Calculated properties

* La2PdAu in Amm2, #38: DFT (r2SCAN) permittivity at 633 nm (ε1) -2.7, permittivity at 633 nm (ε2) 12
* SrAg2In5 in Immm, #71: DFT (r2SCAN) permittivity at 633 nm (ε1) -21, permittivity at 633 nm (ε2) 24
* Y3Pd2Al9 in Immm, #71: DFT (r2SCAN) permittivity at 633 nm (ε1) 1.4, permittivity at 633 nm (ε2) 27
* SmNi2Sb2 in P4/nmm, #129: DFT (r2SCAN) permittivity at 633 nm (ε1) 0.06, permittivity at 633 nm (ε2) 19
* La2PtAgGe4 in Amm2, #38: DFT (r2SCAN) permittivity at 633 nm (ε1) -0.59, permittivity at 633 nm (ε2) 18
* MgPd5Ga2 in I4/mmm, #139: DFT (r2SCAN) permittivity at 633 nm (ε1) -11, permittivity at 633 nm (ε2) 24
* Ca2Ni3CuGa4 in P-4m2, #115: DFT (r2SCAN) permittivity at 633 nm (ε1) -8.0, permittivity at 633 nm (ε2) 14
* LaRhZn in C2/m, #12: DFT (r2SCAN) permittivity at 633 nm (ε1) -0.28, permittivity at 633 nm (ε2) 18
* La2YAg5 in I4/mmm, #139: DFT (r2SCAN) permittivity at 633 nm (ε1) -8.4, permittivity at 633 nm (ε2) 14
* Ca3Mg11 in Immm, #71: DFT (r2SCAN) permittivity at 633 nm (ε1) -17, permittivity at 633 nm (ε2) 11
* Ba3Au2Ge2 in Immm, #71: DFT (r2SCAN) permittivity at 633 nm (ε1) 4.2, permittivity at 633 nm (ε2) 12
* Pr4CuBr5 in C2/m, #12: r²SCAN+rVV10 permittivity at 633 nm (ε1) 3.7, permittivity at 633 nm (ε2) 3.2
* Mg5Pd4In in P4/mmm, #123: DFT (r2SCAN) permittivity at 633 nm (ε1) -15, permittivity at 633 nm (ε2) 14
* Pt2AuZn in P4/mmm, #123: DFT (r2SCAN) permittivity at 633 nm (ε1) -4.1, permittivity at 633 nm (ε2) 17
* CaLaPt10 in Pmmm: DFT (r2SCAN) permittivity at 633 nm (ε1) -9.6, permittivity at 633 nm (ε2) 24
* Ba5ZnIn4 in P4/mmm, #123: DFT (r2SCAN) permittivity at 633 nm (ε1) -9.3, permittivity at 633 nm (ε2) 15
* LaRh2In in P4/mmm, #123: DFT (r2SCAN) permittivity at 633 nm (ε1) -1.7, permittivity at 633 nm (ε2) 17
* CaPd2As2 in I4/mmm, #139: DFT (r2SCAN) permittivity at 633 nm (ε1) -0.66, permittivity at 633 nm (ε2) 14
* D022 HfAl3 in I4/mmm: DFT (r2SCAN) permittivity at 633 nm (ε1) 16, permittivity at 633 nm (ε2) 21
* TiCu2P2 in P-3m1, #164: DFT (r2SCAN) permittivity at 633 nm (ε1) 7.0, permittivity at 633 nm (ε2) 23
* CaSc2Ga9 in P4/mmm: DFT (r2SCAN) permittivity at 633 nm (ε1) -19, permittivity at 633 nm (ε2) 35
* Ag4Te3 in Fd-3m, #227: r²SCAN+rVV10 permittivity at 633 nm (ε1) -0.24, permittivity at 633 nm (ε2) 0.69
* Y4PtZn2Al in R-3m, #166: DFT (r2SCAN) permittivity at 633 nm (ε1) 0.79, permittivity at 633 nm (ε2) 16
* Cu7Ge3 in C2/m: DFT (r2SCAN) permittivity at 633 nm (ε1) -15, permittivity at 633 nm (ε2) 16